Ag-Li-Al-Sn compound AgLi5AlSn in R3m by PBE+D3(BJ) => formation energy from the elements -0.3 eV per atom